First-principles data

B20 CrSi by r²SCAN (remark: the magnetic order is undecided) => magnetic moment per atom 0.29 Bohr magnetons per atom
Zr5Se8 (C2/m) by r²SCAN => magnetic moment per atom 0.00 Bohr magnetons per atom